crystal, case, functional, remark, formation energy in charge state +1 [eV]
one H sitting in an O vacancy of amorphous In-Ga oxide having In:Ga = 1:2, "averaged over 7 sites coordinated by 1 In and 2 Ga, EF at the CBM, referenced to ½O₂ and ½H₂", DFT-HSE06, a learned potential made the glass; not checked against measurements, 3.45